Computed values

1. gallium aluminum oxide GaAl3O6 [#146], neutral Al vacancy (site 3 of 3), simulation box of 40 atoms: LDA mean outward shift of the defect site's first shell of neighbours 0.159 Å, largest shift of a host atom 0.288 Å
2. NdRh2Si2 [I4/mmm], neutral Nd-on-Rh antisite, 25-atom cell: PBEsol mean outward shift of the defect site's first shell of neighbours 0.292 Å, largest shift of a host atom 0.298 Å